Computed values

Ca3AlSb3 [Pnma] by G0W0 with spin-orbit coupling -> calculated band gap E_g 0.93 eV; vs observed: band gap = 0.65 eV
GeSb4S7 [P-3m1] by HSE06+D3 -> calculated band gap E_g 0.61 eV
BaZr(BO3)2 [R-3c] by G0W0 with spin-orbit coupling -> calculated band gap E_g 7.15 eV
SnV2O6 [P-31m] by r²SCAN -> calculated band gap E_g 0.00 eV
AgCuInGaTe4 [I-4] by r²SCAN -> calculated band gap E_g 0.54 eV
CdBeGe2N4 [I-4] by HSE06 -> calculated band gap E_g 2.99 eV
AgAlSeS [Cc] by HSE06+D3 -> calculated band gap E_g 2.81 eV
olivine-type CaYGaO4 [Pnma] by r²SCAN -> calculated band gap E_g 4.31 eV